amorphous InGaZnO4, Ga atom (bonded to 5 O; 3.25 Å from the defect) at interstitial H (charge -1; as a hydroxyl; nearest metals Zn at 2.3 Å, Zn at 2.5 Å, Zn at 2.6 Å, In at 2.7 Å and Ga at 3.3 Å) | DFT-r2SCAN (remark: not checked against measurements; a learned potential made the glass; it may ionize in a larger cell; metals trap two of the electrons, and in HSE06 such forms are almost never as stable as charge +1; without the cell's charged background, about 0.2 eV higher per unit of positive charge; with the core hole its sign may differ) | Ga 1s binding energy shift without final-state effects, relative to the Ga average in the defect-free film -0.66 eV | initial-state Ga 1s core-level binding energy shift relative to the same atom in the defect-free structure 0.02 eV
2×1-reconstructed Si(100) slab with both atoms of every dimer singly H-terminated, O atom (in C3H7O; bonded to C, and to Si of the surface) of reacted acetone (turned into C3H7O (with H from the slab, on Si)), θ = 0.85 nm⁻² | HSE06 ΔSCF on r2SCAN+rVV10 geometries (remark: not checked against measurements; other products may be lower) | core-level O 1s binding-energy shift (relative to O bonded to C in gaseous acetone) -1.78 eV
gaseous TiBr4, name: titanium tetrabromide | B2GP-PLYP-D3(BJ)//ωB97X-D3(BJ) (remark: not checked against measurements) | first adiabatic ionization energy 10.27 eV | EA (vertical) 2.13 eV | electron affinity (adiabatic) 2.61 eV | E(neutral) − E(anion) at the anion's equilibrium geometry 2.87 eV
CH3CH2CHCH2 adsorbed on Rh(211) | detailed balance with unit sticking on r2SCAN+rVV10//rev-vdW-DF2 (remark: the same calculation in rev-vdW-DF2 missed its lab check on binding energies; the slab's lower magnetic state isn't used) | log10 of the rate constant for desorption in s⁻¹ at 200 °C -4.9 | log10 of the rate constant for desorption in s⁻¹ at 300 °C -1.0 | log10 of the rate constant for desorption in s⁻¹ at 400 °C 1.7
initially clean monoclinic HfO2(-111) with 1.5 HF per nm² adsorbed, 1.31 nm² surface cell | r2SCAN+rVV10 | mean Bader charge per added hydrogen atom bonded to 1 O 0.60 e | mean length of the H-O bonds formed by added H with O coordination number 1 0.967 Å
amorphous SiO2 with 4.1 OH per nm², O atom (in C2H6HfO2; bonded to C and Hf; accepting an H bond from O; one of 2 alike) of the adsorbed product of the step O-H* + O-Hf(OMe)3* → (O)2Hf(OMe)2* + MeOH (earlier: Hf(OMe)4 monomer binds at O-H and loses OMe as MeOH), coverage 0.69 per nm² | HSE06 ΔSCF on r2SCAN+rVV10 geometries (remark: its lab check passed, but had no case like this; one small patch, and a learned potential made the glass; the surface is metastable, as it has a lower form; the product may have lower forms) | O 1s binding energy (referenced to the vacuum level of the adsorbate-free surface, calibrated to one measured line) 537.47 eV | O 1s CLS relative to the substrate component -0.70 eV
molybdenum impurity at the CSL Σ5 (210)[001] symmetric tilt boundary in fcc copper, 1 solute atom per 0.86 nm² | DFT-r2SCAN (remark: this method missed its lab check) | segregation energy at the most stable site, relative to a substitutional site in bulk Cu (negative = favorable segregation) -0.39 eV
Ti(N(CH3)2)3* → Ti(N(CH3)2)2* + N(CH3)2* on the Al-terminated Al3Ti(110) surface | rev-vdW-DF2 (remark: this method puts whole depositions too far uphill) | reaction energy for separately adsorbed reactants and products -0.11 eV
aqueous C2H4N3⁺, singlet, protonated at ring N ×2; ligand, in any protonation state: 1,2,3-triazole | ωB97M-V/SMD//B3LYP-D4 with 12 explicit outer waters | mean IAO-derived total charge carried by the outer-shell waters 0.20 e
TaI2(ads) on nitrogen-terminated ε-TaN(10-11) | RPBE//rev-vdW-DF2 (remark: the same calculation in rev-vdW-DF2 missed its lab check; some starts fell apart, so it may be short-lived) | formation energy relative to Ta(s), HI(g) and H2(g) -2.73 eV
Sn on Ge's site in free-standing monolayer GeSe (puckered) | rev-vdW-DF2 (remark: not checked against measurements) | formation energy when neutral (from α-Sn and diamond-structure Ge) -0.35 eV
gas-phase reaction Ir(MeCp)(C2H4)2 → Ir(C2H4)2 + MeCp | r2SCAN-D4//PBE0-D3(BJ) (remark: not checked against measurements) | BDE at 298 K 328.9 kJ/mol
rock-salt ZrN (space group Fm-3m, cubic), Si dopant on a N site (SiN) | DFT-r2SCAN (remark: not checked against measurements) | defect relaxation volume 14.1 Å³ | formation energy sensitivity to equibiaxial tensile strain in the (001) plane, ∂E_form/∂ε -364 meV/% | slope of defect formation energy vs. axial tensile strain, uniaxial stress in the [100] direction -150 meV/%
β-YAl3 | DFT-r2SCAN | lattice parameter a (hexagonal setting) 6.200 Å | lattice parameter c (hexagonal setting) 20.994 Å
ethylenediamine-promoted hydrolytic cleavage of the Si–N bond of SiF3-NHSiH3 (a cluster representing silicon nitride) in water, extra explicit waters: 3, etchant: 1 M, mechanism: associative, path: alternative to the lowest found | LC-ωPBE-D3(BJ)/SMD//B3LYP-D4 (remark: this method missed its lab check; rough, as a constrained structure stands in for a saddle; ωB97M-V's Si-N barriers are far below those from measured etch rates) | Δ‡G at 25 °C (greatest increase from the reactants or any preceding local minimum) 56.6 kJ/mol
decomposition step of surface-bound cyclic CCCH2CHCHCHCHCH to cyclic CCCH2CCHCHCHCH plus adsorbed H on Al/Ir-terminated IrAl(110) | rev-vdW-DF2 (remark: not checked against measurements) | reaction energy for separately adsorbed reactants and products 0.73 eV